DFT results

Ba2Sr2Ti3GeO12 in R-3m was studied in r2SCAN, where its energy of formation equals -3.18 eV per atom.

Within r2SCAN, Ta2Re in P-3m1 is found to have an energy of formation of -0.29 eV per atom.

LiSrSb in Pnma was studied in r2SCAN, where its energy of formation equals -1.14 eV per atom.

Within r2SCAN, Li5MgAlSn in R3m (no spin) is found to have an energy of formation of -0.24 eV per atom.

Within PBEsol, Bi2HgSe2Cl4 in Pnnm is found to have an energy of formation of -0.75 eV per atom.

ZnS2O4 in C2/c was studied in r2SCAN+rVV10, where its energy of formation equals -1.23 eV per atom.

CaAu2 in Fd-3m was studied in r2SCAN, where its energy of formation equals -0.65 eV per atom.

Within r2SCAN+rVV10, Cs2Ag3I7 in Pm is found to have an energy of formation of -0.72 eV per atom.

Li4Ru in I4/mmm was studied in r2SCAN, where its energy of formation equals 0.54 eV per atom.

Measurements on TeO2 (P41212) find a formation enthalpy of -77.3 kcal/mol, or -1.12 eV/atom (298 K). TeO2 in P21/c was studied in PBE, where its energy of formation equals -0.98 eV per atom.

Within r2SCAN, PtIrO4 in Cmmm is found to have an energy of formation of -0.76 eV per atom.

Sn4Sb3 in R-3m was studied in r2SCAN+rVV10, where its energy of formation equals -0.01 eV per atom.

Within r2SCAN, V14RuAs in Pm-3m is found to have an energy of formation of -0.18 eV per atom.

Within r2SCAN, KGeSiH in P-3m1 is found to have an energy of formation of -0.19 eV per atom.

Within r2SCAN, Li2ZnAl2O5 in P2_1 is found to have an energy of formation of -2.68 eV per atom.

Ag16O5 in P-42m was studied in r2SCAN, where its energy of formation equals -0.08 eV per atom.